Computed values

optB88-vdW//rev-vdW-DF2 predicts that cyclo-C(CC)CCCCHCH_ads at the Ru(10-11) surface (remark: the same calculation in rev-vdW-DF2 missed its lab check) has a formation energy relative to CH4(g) and H2(g) of 9.28 eV.
r2SCAN+rVV10//rev-vdW-DF2 gives adsorbed NH2 on Mo(110) with preadsorbed Cl at 5.3 atoms/nm² (1.12 nm² cell) (remark: the same calculation in rev-vdW-DF2 missed its lab check on clean surfaces) a formation energy relative to NH3(g) and H2(g) of -0.99 eV and a change in E_ads with respect to the pristine surface (positive = less strongly bound) of 0.32 eV.